{"formula": "c-Si", "case": "Ge–Si complex (Ge_Si–Si_i), net spin moment: 1 μB for charge +1, 0 μB for charge 0, metastable defect configuration for charge 0", "xc": "HISS", "remark": "one charge is never the lowest (negative U); it has rearranged away from the named sites; this method missed its lab check", "transition level above valence band (+1/0) [eV]": 0.94, "transition level below conduction band (+1/0) [eV]": 0.48}
{"formula": "CH3-precovered (7.1 nm⁻²), Al-terminated Al3Ti(110) with adsorbed Ti(CH3)Cl3", "case": "slab area 1.4 × 10⁻¹⁴ cm² per cell", "xc": "rev-vdW-DF2", "remark": "an adsorbed state may be short-lived; the layer has a lower arrangement that the search missed; the search may have missed a lower arrangement of the layer; the layer is metastable", "work function change on adsorption [eV]": 0.06, "highest harmonic wavenumber of the adsorbate [cm-1]": 3020}
{"formula": "the reaction Al(N(CH3)2)Cl2* → Al(N(CH3)2)Cl* + Cl* on Al/Cu-terminated η2-CuAl(001) (axes b < c < a)", "xc": "RPBE//rev-vdW-DF2", "remark": "this method puts whole depositions too far uphill", "reaction energy (each species adsorbed separately) [eV]": 0.00}
{"formula": "antipolar orthorhombic Pbca HfO2 with a scandium cation fraction of 6.25% and a compensating oxygen-vacancy concentration of 1.56% of O sites", "case": "-1% biaxial strain relative to the polar phase's (001) plane, lowest-energy orientation for this phase, one Hf30Sc2O63 SQS cell", "xc": "r²SCAN", "remark": "not checked against measurements", "shortest edge of the pseudocubic cell [Å]": 4.980, "middle edge of the pseudocubic cell [Å]": 5.096, "longest edge of the pseudocubic cell [Å]": 5.188}
{"formula": "monoclinic HfO2", "sg": "P21/c", "case": "Ti on Hf's site next to Zr on Hf's site, charge -1, spin 1/2, about C1 symmetry, nucleus: Zr with 7 O at 2.03 to 2.29 Å, part of the defect, 3.85 Å from the atom with the most spin", "xc": "DD-PBE0 on HSE06 geometries", "remark": "hardly checked against measurements for such a metal; the isotropic part is numerically unsure by about 3 MHz; the isotropic part lacks core polarization", "isotropic ⁹¹Zr hyperfine coupling a [MHz]": 0.00}
{"formula": "polar orthorhombic HfO2 (space group Pca2_1) with 3.12% of the cations replaced by Al and 3.12% by P", "case": "unstressed, one Hf30AlPO64 special quasi-random structure, single-domain, long axis labelled 1, positive 3 along the polarization relative to the fluorite parent phase", "xc": "r²SCAN+rVV10", "remark": "not checked against measurements; a more distorted form of the stress-free polar phase is lower", "elastic constant C11 [GPa]": 337, "elastic constant C22 [GPa]": 374, "elastic constant C33 [GPa]": 382, "elastic constant C23 [GPa]": 132, "elastic constant C13 [GPa]": 106, "elastic constant C12 [GPa]": 128}
{"formula": "unsupported 6-cation-layer Hf0.5Zr0.5O2 (101) slab cleaved from the tetragonal P42/nmc phase", "case": "indexed on a 3.6 × 3.6 × 5.2 Å cell, Hf and Zr in alternate planes, with 2 H2O taken up on each face, doped with 1 Si for Hf per 45 Å² cell, dopants in the outermost cation layer at the face with the higher vacuum level before doping", "xc": "LDA on r²SCAN+rVV10 geometries", "remark": "not checked against measurements", "solution energy (taking up α-cristobalite and giving off monoclinic HfO2) [eV per Si]": 0.241}
{"formula": "the aqueous oxidation of the Ge-Si bond of GeH2F-SiH3 (a cluster model of SiGe) by HO2⁻", "case": "3 further explicit waters, etchant at 1 mol/L, multistep oxidation", "xc": "PBE0-D3(BJ)/SMD//B3LYP-D4", "remark": "this method missed its lab check; no saddle was found, so a constrained structure stands in for it; in ωB97M-V/SMD it lies below a neighboring minimum, so is no barrier from that side", "Gibbs energy of the first transition state relative to the separated reactants (Ge-O forms, 25 °C) [kJ/mol]": 13.3}
{"formula": "beta-Ga2O3", "sg": "#12", "case": "Sn–vacancy complex (Sn_Ga–Vac_Ga), charge 0, spin 1, on the Ga site with 4 O at a mean 1.84 Å and the Ga site with 4 O at a mean 1.84 Å, about C2h symmetry, nucleus: O with 4 Ga at 1.88 to 2.10 Å, 2.77 Å from the atom with the most spin, mean of 4 alike", "xc": "HSE", "isotropic ¹⁷O hyperfine coupling a [MHz]": -1.87, "axial ¹⁷O hyperfine coupling b (A∥ = a + 2b) [MHz]": -2.21, "quadrupole coupling eQVzz/h of ¹⁷O [MHz]": -2.30, "field-gradient asymmetry η": 0.39, "net spin on the atom (in its Voronoi cell) [electrons]": 0.022, "net s spin on the atom (in its PAW sphere) [electrons]": 0.001}
{"formula": "amorphous InGaZnO4 generated with a cooling rate of 270 K/ps", "case": "O atom (neighbours Zn at 1.93 Å (which has 4 O), Zn at 2.09 Å (4 O), In at 2.18 Å (4 O), In at 2.23 Å (6 O); 3.15 Å from the defect) at an O vacancy (charge 0; the missing O was bonded to 2 In and 1 Ga; nearest metals In at 1.7 Å, In at 1.8 Å, Ga at 2.4 Å, Ga at 3.5 Å and In at 3.7 Å)", "xc": "r²SCAN with a full core hole", "remark": "such values missed their lab check; a learned potential made the glass; includes a lasting rearrangement of the glass", "shift of the onset of the O K-edge absorption (relative to the same atom without the defect) [eV]": -0.05, "shift of the centroid of the O K-edge absorption (relative to the same atom without the defect) [eV]": 0.28}
{"formula": "surface decomposition of CH3C(CH3)NC(CH3)NCH(CH2)CH2* to CH3C(CH2)NC(CH3)NCH(CH2)CH2* + H* on the Al termination of NiAl(100)", "xc": "rev-vdW-DF2", "remark": "not checked against measurements", "reaction energy (each species adsorbed separately) [eV]": -0.29}
{"formula": "gallium zinc oxide (amorphous, 1 Ga per 5 Zn)", "case": "Zn atom (bonded to 4 O at 1.96 to 2.05 Å), non-defective cell, melt-quench realization 5", "xc": "r²SCAN", "remark": "such values missed their lab check; a learned potential made the glass", "quadrupole coupling C_Q of ⁶⁷Zn [MHz]": 19.1, "field-gradient asymmetry η": 0.86}
{"formula": "solid SnF4", "sg": "I4/mmm", "case": "etch reaction SnF4(s) + Hacnac(g) → SnF3(acnac)(g) + HF(g) (acnac = 4-iminopent-2-en-2-olate)", "xc": "ωB97M-V//r²SCAN+rVV10", "remark": "only r2SCAN+rVV10 has a lab check's verdict", "overall reaction energy per atom removed [eV]": 1.26}
{"formula": "CCHCO adsorbed on Ir(100)", "xc": "optB88-vdW//rev-vdW-DF2", "remark": "the same calculation in rev-vdW-DF2 missed its lab check", "formation energy (against CH4(g), H2O(g) and H2(g)) [eV]": 3.43}
{"formula": "non-polar orthorhombic (Pbcn) HfO2 with Mg on 3.12% of the cation sites and Mo on 3.12% of the cation sites", "case": "stress-free, one quasi-random Hf30MgMoO64 cell", "xc": "GGA-PBEsol", "remark": "not checked against measurements", "shortest edge of the pseudocubic cell [Å]": 4.893, "middle edge of the pseudocubic cell [Å]": 5.192, "longest edge of the pseudocubic cell [Å]": 5.713}
{"formula": "InAs (indium arsenide)", "sg": "#216", "case": "under uniaxial tension along [210], all other stress components relaxed", "xc": "r²SCAN", "lowest phonon frequency (over a small supercell's wavevectors without the translations, negative if imaginary, at 20% tensile strain) [THz]": 1.13}
{"formula": "α-quartz SiO2", "case": "Al–S complex (Al_Si–S_O), charge +1, C1 symmetry, atom: the defect's Al, with 4 O as neighbours", "xc": "HSE06 at r²SCAN's lattice", "remark": "the structure may be metastable in r2SCAN", "single-atom (Einstein) wavenumber (stiffest axis, with all other atoms held) [cm-1]": 659}
{"formula": "luzonite Ga3AlAs4", "case": "Li interstitial defect, chemically ordered alloy", "xc": "HSE", "remark": "a lower state may be missing; this method missed its lab check", "highest stable charge [e]": 1, "lowest stable charge [e]": 0.00}
{"formula": "MoSi2 (molybdenum silicide)", "sg": "#139", "case": "Ga at the Mo position", "xc": "r²SCAN", "remark": "not checked against measurements; may not be converged with the cell's size", "solution energy (against bulk Ga and bulk Mo) [eV]": 4.84}
{"formula": "amorphous InGaZnO_x (In/Ga/Zn molar ratio 5/1/6)", "case": "O atom (bonded to 2 In and 2 Ga; 3.62 Å from the defect) at an O vacancy holding one H (charge +1; as H on metal; the missing O was bonded to 3 In; nearest metals In at 2.1 Å, In at 2.3 Å, In at 2.5 Å, Zn at 3.4 Å and In at 3.5 Å)", "xc": "r²SCAN", "remark": "such values missed their lab check; a learned potential made the glass", "quadrupole coupling C_Q of ¹⁷O [MHz]": 3.00, "field-gradient asymmetry η": 0.10}
{"formula": "TiTaN2 (titanium tantalum nitride)", "sg": "#141", "case": "Sb hopping between interstitial positions, chemically ordered alloy", "xc": "RPBE on r²SCAN geometries", "remark": "not checked against measurements", "migration barrier (along [100]) [eV]": 2.04, "migration barrier (in all three dimensions) [eV]": 2.11, "solution energy at the highest saddle (against bulk Sb) [eV]": 13.96, "energy of the true interstitial above the lowest form, where it takes a host atom's site [eV]": 1.51, "migration barrier as a true interstitial, never resting on a host atom's site [eV]": 1.51}
{"formula": "ZrSiO4", "sg": "I41/amd", "case": "La on Zr's site next to a vacancy of O, charge 0, spin 1/2, about Cs symmetry, nucleus: La with 7 O at 2.31 to 2.45 Å, part of the defect, 3.62 Å from the atom with the most spin", "xc": "PBEsol on HSE06 geometries", "remark": "this charge is never the stable one", "net spin on the atom (in its Voronoi cell) [electrons]": 0.078}
{"formula": "S-site-doped 2H-MoS2 (P63/mmc) with an atomic ratio Te/(S + Te) of 1% (3.7×10²⁰ cm⁻³)", "case": "layered crystal in bulk form, neutral dopant superlattice, r2SCAN+rVV10 cell parameters of the undoped host, SOC excluded", "xc": "LAK on r²SCAN+rVV10 geometries", "remark": "not checked against measurements", "energy of the conduction valley at K relative to the band edge (undoped host) [eV]": 0.038, "change on doping in the energy of the conduction valley at K relative to the band edge [eV]": 0.024}
{"formula": "HfZrO4", "sg": "Cmmm", "case": "interstitial Mn", "xc": "HSE", "remark": "a lower state may be missing; less sure for a partly filled d or f shell; a charge may not be stable; an unsure finite-size correction; the carriers may be the host's own; the host's gap may be too narrow; this method missed its lab check", "transition level above valence band (+5/+4) [eV]": 0.05, "transition level below conduction band (+5/+4) [eV]": 5.30}